{"compound": "single oxygen vacancy near the interface between (100)-oriented orthorhombic Hf0.5Zr0.5O2 and the amorphous Al2O3 beneath it", "system": "3.4 Å into the amorphous Al2O3 from interface 1, at a site bonded to 3 Al", "method": "hybrid DFT (HSE06)", "remark": "one site in one model; a metastable level; this method missed its lab check; includes rebonding", "vertical level above valence band of orthorhombic Hf0.5Zr0.5O2 (charge +1 to 0) [eV]": 5.60, "relaxation energy after the vertical transition (charge +1 to 0) [eV]": 1.68, "vertical level above valence band of orthorhombic Hf0.5Zr0.5O2 (charge 0 to +1) [eV]": 1.82, "relaxation energy after the vertical transition (charge 0 to +1) [eV]": 2.10, "mass-weighted displacement ΔQ between the charge states (+1/0) [amu^½ Å]": 4.2}
{"compound": "α-quartz SiO2", "space_group": "P3_221", "system": "B_Si-P_Si, net spin 1 μB at charge -1 and 0 μB at charge -2, in a metastable form at charge -2", "method": "hybrid DFT (HSE06)", "remark": "one charge is never the lowest (negative U); the pair isn't bound at some charges; such values missed their lab check", "relaxation energy (charge -1, from the geometry of charge -2) [eV]": 2.27, "Huang Rhys factor (charge -1, from the geometry of charge -2)": 48, "effective phonon energy (charge -1, along the -1/-2 configuration coordinate) [meV]": 43, "relaxation energy (charge -2, from the geometry of charge -1) [eV]": 2.27, "Huang Rhys factor (charge -2, from the geometry of charge -1)": 72, "effective phonon energy (charge -2, along the -1/-2 configuration coordinate) [meV]": 28}
{"compound": "HfO2:Y (Pca2₁, 6.25% cation-site substitution, 1.56% of O sites vacant for charge balance)", "system": "(001) film at -3% biaxial strain, one quasi-random Hf30Y2O63 cell, uniform polarization reversal with the polar and spacer layers swapping roles", "method": "r2SCAN+rVV10", "mean travel of the anions relative to the cations [Å]": 0.576, "effective charge of an anion over its travel [e]": -2.05}
{"compound": "Cl-precovered Ru(0001) (5.9 Cl per nm²) with adsorbed SiH3SiH2", "system": "1.02 nm² cell", "method": "optB88-vdW//rev-vdW-DF2", "remark": "the same calculation in rev-vdW-DF2 missed its lab check on clean surfaces; an adsorbate has partly split; an adsorbed state may be short-lived", "change in adsorption energy from the clean surface (positive if weaker) [eV]": 1.66}
{"compound": "BiSbTe3", "space_group": "P2/m", "system": "C_Te center, an ordered alloy, on the 1a site with 4 Sb + 2 Bi neighbours at a mean 3.21 Å", "method": "DD-RSH-CAM", "remark": "a further charge may be stable; this method missed its lab check", "highest stable charge [e]": 0.00, "lowest stable charge [e]": -2}
{"compound": "gas-phase dissociative ionization e⁻ + CoH(cod) → Co(cod) + H⁺ + 2 e⁻", "system": "cod: 1,5-cyclooctadiene", "method": "B2GP-PLYP-D3(BJ)//ωB97X-D3(BJ)", "remark": "not checked against measurements; a ground state's spin is unsure; spin-contaminated; an electronic state is unsure", "thermochemical threshold energy at 0 K [eV]": 16.04}
{"compound": "bixbyite In2O3", "space_group": "Ia-3", "system": "Mg_In-W_In, in its lowest form at each charge", "method": "hybrid DFT (HSE06)", "remark": "not checked against measurements", "lowest principal value of the elastic dipole (positive if it expands the crystal) (charge +2, Fermi level at the valence band top) [eV]": -6.8, "middle principal value of the elastic dipole (positive if it expands the crystal) (charge +2, Fermi level at the valence band top) [eV]": -6.1, "highest principal value of the elastic dipole (positive if it expands the crystal) (charge +2, Fermi level at the valence band top) [eV]": -5.2}
{"compound": "monoclinic HfO2", "system": "Sn_Hf-v_O, charge -2, on the O site with 3 Hf at 2.04 to 2.14 Å, atom: Hf with 6 O at 2.05 to 2.27 Å, 2.0 Å from the defect", "method": "r2SCAN ΔSCF", "remark": "such values missed their lab check, which had only other elements; the frozen core may make Hf's shifts 10 to 20% too large; less sure, as charge may have moved towards the hole", "core-level Hf 4f binding-energy shift (relative to the perfect crystal) [eV]": -0.85, "final-state (screening) part of the Hf 4f shift (relative to the perfect crystal) [eV]": -0.65}
{"compound": "bare α-Al2O3 (0001) substrate", "system": "Br atom (bonded to Ti, and to Al of the surface; Br-Ti 2.63 Å, Br-surface Al 2.41 Å) of intact adsorbed TiBr4, coverage 0.73 per nm²", "method": "r2SCAN+rVV10", "remark": "partly dissociated, with a bond stretched by over 18%", "height above the adsorbate-free surface's top heavy atom [Å]": 2.7}
{"compound": "(111) face of bare nickel", "system": "ordered monolayer of the carboxylic acid C7HF5O2 (R-COOH → RCOO* + ½ H2, R = pentafluorophenyl), 3.85 molecules per nm², 2 per cell", "method": "optB88-vdW on rev-vdW-DF2 geometries", "remark": "this kind of calculation missed its lab check; such changes were mostly too negative; noisy by about 0.05 eV", "change in work function on coating [eV]": 0.14}
{"compound": "pristine In0.5Ga0.5As(110)", "system": "Cl atom (bonded to As and In of the surface) of reacted ClF3 (split into Cl (on As and In), F (on Ga), F (on In) and F (on Ga and In)), coverage 0.69 per nm²", "method": "HSE06 ΔSCF on r2SCAN+rVV10 geometries", "remark": "its lab check passed, but had no case like this; the alloy is an ordered stand-in; other products may be lower", "core-level Cl 2p3/2 binding energy (from the vacuum level of the adsorbate-free surface, calibrated to one measured line) [eV]": 203.77}
{"compound": "Ge(110), with one H on each top Ge atom", "system": "etch step Cl2(g) → Cl (on a further Ge) + Cl (on the site's own Ge and its neighbour Ge), with the surface's Ge-Ge and Ge-Ge parted (the first reaction of Cl2 near the Ge-Ge back bond of (*Ge)(*GeH)2GeCl), 1.36 nm² cell", "method": "rev-vdW-DF2//r2SCAN+rVV10", "remark": "not checked against measurements", "adsorption energy before reaction (negative if bound) [eV]": -0.28, "reaction energy (from the separated reactants to the product) [eV]": -0.82}